crystal & space group & theory & result & measured \\
\hline
H3V2Zr & R-3m & r2SCAN & density 5.73 g/cm³; energy above competing phases 57 meV/atom; cohesive energy 4.03 eV/atom; states at Fermi level 0.38 per eV per atom & - \\
Ag2Hf & I4/mmm & PBEsol & density 12.16 g/cm³; states at Fermi level 0.59 per eV per atom & - \\
ordered YIn0.5Al1.5 & P63/mmc & r2SCAN & density 4.84 g/cm³; energy above competing phases 50 meV/atom; cohesive energy 4.10 eV/atom; states at Fermi level 0.57 per eV per atom & - \\
Cs2O4W & P-3m1 & r2SCAN & density 5.08 g/cm³; energy above competing phases 15 meV/atom; cohesive energy 5.32 eV/atom & - \\
BaNbO6Ta & P-3 & PBEsol & density 6.09 g/cm³ & - \\
RhPt2Bi2Te2 & R3m & r2SCAN+rVV10 & density 11.48 g/cm³; cohesive energy 4.25 eV/atom; states at Fermi level 0.452 per eV per atom & - \\
Be3AsP & I212121 & r2SCAN+rVV10 & density 3.19 g/cm³; energy above competing phases 4 meV/atom; cohesive energy 3.90 eV/atom & - \\
Ba2O6SnTi & R-3m & r2SCAN & density 6.65 g/cm³; energy above competing phases 6 meV/atom; cohesive energy 5.84 eV/atom & - \\
Li5CuAs2 & Pmmn & r2SCAN+rVV10 & density 3.40 g/cm³; cohesive energy 2.98 eV/atom; states at Fermi level 0.009 per eV per atom & - \\
Os3TcZr4 & Im-3m & r2SCAN & density 12.24 g/cm³; energy above competing phases -3 meV/atom; cohesive energy 7.28 eV/atom; states at Fermi level 0.25 per eV per atom & - \\
Ag2Al2Ga & I4/mmm & r2SCAN+rVV10 & density 6.84 g/cm³; energy above competing phases 65 meV/atom; cohesive energy 3.34 eV/atom; states at Fermi level 0.33 per eV per atom & - \\
AgCoF6Ra & F-43m & r2SCAN+U & density 6.47 g/cm³ & - \\
AcIrIn5 & P4/mmm & r2SCAN & density 9.28 g/cm³; energy above competing phases -7 meV/atom; cohesive energy 3.70 eV/atom; states at Fermi level 0.33 per eV per atom & - \\
MgGa2 & Cmmm & r2SCAN & density 5.02 g/cm³; cohesive energy 2.53 eV/atom; states at Fermi level 0.328 per eV per atom & - \\
tetragonal O3PbTi & - & r2SCAN & density 7.60 g/cm³; energy above competing phases -27 meV/atom; cohesive energy 5.75 eV/atom & density 7.94 g/cm³ \\
F6Hg2InNb & R3 & r2SCAN & density 6.06 g/cm³; energy above competing phases 27 meV/atom; cohesive energy 3.89 eV/atom & - \\
As2Sn2Sr & R-3m & r2SCAN & density 5.62 g/cm³; energy above competing phases -26 meV/atom; cohesive energy 3.44 eV/atom; states at Fermi level 0.01 per eV per atom & - \\
ThNi2Si2 & I4/mmm & r2SCAN & density 8.57 g/cm³; energy above competing phases 122 meV/atom; cohesive energy 5.66 eV/atom; states at Fermi level 0.45 per eV per atom & density 8.49 g/cm³ (ThCr2Si2 type, X-ray density, X-ray diffraction) \\
MgRhSi & Pnma & PBEsol & density 5.67 g/cm³; states at Fermi level 0.38 per eV per atom & - \\
CoCuSn2Zr2 & P3m1 & r2SCAN & density 8.06 g/cm³; energy above competing phases -16 meV/atom; cohesive energy 4.88 eV/atom; states at Fermi level 0.10 per eV per atom & - \\
AlNbO4 & P2/c & r2SCAN & density 5.07 g/cm³; energy above competing phases 15 meV/atom; cohesive energy 6.64 eV/atom & - \\
BaFIr & R-3m & r2SCAN+rVV10 & density 8.57 g/cm³; cohesive energy 5.67 eV/atom; states at Fermi level 0.60 per eV per atom & - \\
H2O3Si2 & Fdd2 & r2SCAN & density 1.74 g/cm³; energy above competing phases 36 meV/atom; cohesive energy 5.13 eV/atom & H2O3Si2 (R-3): density 1.88 g/cm³ (293 K) \\
CaZn2Ge2 & I4/mmm & PBEsol & density 5.57 g/cm³; states at Fermi level 0.31 per eV per atom & - \\
CsLiRe2O8 & P-3m1 & r2SCAN & density 4.63 g/cm³; energy above competing phases 12 meV/atom; cohesive energy 5.35 eV/atom & - \\
AgAu2Li & P4/mmm & PBEsol & density 13.34 g/cm³; states at Fermi level 0.24 per eV per atom & - \\
O12Sb5Y3 & I-43m & r2SCAN & density 5.65 g/cm³; energy above competing phases -42 meV/atom; cohesive energy 5.37 eV/atom & - \\
Br2Cl2GePb & Pm & optB86b-vdW & density 4.60 g/cm³ & - \\
I2Pb & Pmma & r2SCAN+rVV10 & density 5.95 g/cm³; energy above competing phases 25 meV/atom; cohesive energy 2.71 eV/atom & I2Pb (P-3m1): density 6.16 g/cm³ (specific gravity), cohesive energy 139.7 kcal/mol, or 2.019 eV per atom \\
ferroelectric LiO3Ta & R3c & r2SCAN & density 7.45 g/cm³; energy above competing phases -38 meV/atom; cohesive energy 6.56 eV/atom & density 7450 kg/m³ (single crystal, trigonal 3m) \\
O3Re & I41/amd & r2SCAN & density 7.73 g/cm³; energy above competing phases 321 meV/atom; states at Fermi level 0.32 per eV per atom & O3Re (Pm-3m): density 7.43 g/cm³ \\
Ge4I2Te3 & P-3m1 & r2SCAN+D4 & density 5.79 g/cm³ & - \\